Task: estimate the transition-state theory on PBEsol result for a lone In adatom at a step of Nb(110) whose edge runs along a close-packed row (remark: the same calculation in r2SCAN+rVV10 missed its lab check on barriers).
Answer: periphery-diffusion hopping rate per path along the foot of the step at 25 °C 4.8e+07 s⁻¹, periphery-diffusion hopping rate per path along the foot of the step at 100 °C 4e+08 s⁻¹, periphery-diffusion hopping rate per path along the foot of the step at 250 °C 4.4e+09 s⁻¹ and periphery-diffusion hopping rate per path along the foot of the step at 400 °C 1.7e+10 s⁻¹